{"formula": "monoclinic Zn2GeSiN4", "sg": "No. 6", "case": "neutral N on the Zn site (4-fold site), relative to the pure elements, supercell of 32 atoms", "xc": "DFT-PBEsol", "formation enthalpy [eV]": 4.74}
{"formula": "cubic CdPo", "sg": "No. 216", "case": "neutral Po on the Cd site, cadmium-rich, 32 atoms/cell", "xc": "DFT-PBEsol", "formation enthalpy [eV]": 2.73}
{"formula": "trigonal TaSn2SSe5", "sg": "No. 156", "case": "neutral S on the Se site (site 5 of 5), relative to the pure elements, supercell of 36 atoms", "xc": "r²SCAN+D3(BJ)", "formation enthalpy [eV]": -0.38}
{"formula": "K2AcBiSe4", "sg": "P2/m", "case": "neutral Cu interstitial, 32-atom cell, from the pure elements", "xc": "DFT (r2SCAN)", "formation enthalpy [eV]": 1.61}
{"formula": "orthorhombic ScRh4Ga3", "sg": "No. 47", "case": "neutral Sc on the Rh site (next to 6 Ga, 6 Rh and 2 Sc), relative to the pure elements, supercell of 32 atoms", "xc": "PET-OMAD-S (machine-learned potential)", "formation enthalpy [eV]": 1.29}
{"formula": "cubic FeNbF6", "sg": "No. 225", "case": "neutral Fe on the Nb site, relative to the pure elements, supercell of 32 atoms", "xc": "DFT (r2SCAN)", "remark": "doubtful: the run may have ended in a false, metastable or unconverged electronic or spin state", "formation enthalpy [eV]": 1.85}
{"formula": "La3Y3ScSe8", "sg": "R-3m", "case": "neutral Y-on-La antisite, 30-atom cell, from the pure elements", "xc": "DFT-PBEsol", "formation enthalpy [eV]": 0.34}
{"formula": "orthorhombic Sc3Fe4Ge2Si2", "sg": "No. 71", "case": "neutral Sc on the Ge site, relative to the pure elements, supercell of 33 atoms", "xc": "DFT-PBEsol", "remark": "not the ground state", "formation enthalpy [eV]": 2.22}
{"formula": "LaYSc6", "sg": "P-6m2", "case": "neutral Sc vacancy (site 2 of 2), 24-atom cell, from the pure elements", "xc": "MACE-MPA-0 (machine-learned potential)", "formation enthalpy [eV]": 1.44}
{"formula": "Ba4PdZn3", "sg": "Pmm2", "case": "neutral Zn vacancy (site 1 of 3), 32-atom cell, from the pure elements", "xc": "WC", "remark": "doubtful: it includes the strain energy of another functional's geometry", "formation enthalpy [eV]": 1.08}
{"formula": "tetragonal Y2Sc5InN8", "sg": "No. 123", "case": "neutral Y monovacancy (site 2 of 2), relative to the pure elements, supercell of 32 atoms", "xc": "DFT-PBEsol", "formation enthalpy [eV]": 9.07}
{"formula": "triclinic Ta3NbO10", "sg": "No. 1", "case": "neutral O monovacancy (site 1 of 10), relative to the pure elements, supercell of 28 atoms", "xc": "SevenNet-l3i5+D3(BJ) (machine-learned potential)", "formation enthalpy [eV]": 5.81}